- vacant O site near the boundary between non-crystalline La$_{2}$O$_{3}$ and non-crystalline SiO$_{2}$, z = 0.5 Å into amorphous La$_{2}$O$_{3}$, with z = 0 at interface 1: HISS (remark: one site in one model; a metastable level in HSE06; a nearby site is lower; a lower state of another sort isn't counted; includes a wider rearrangement of the stack; a lower structure may be missing; the same calculation in HSE06 missed its lab check) transition level above valence band of amorphous La2O3 (+2/+1) 3.95 eV